[r2SCAN+D4] C3H3S2Br [Cmcm, orthorhombic]: formation energy = 0.0 eV/atom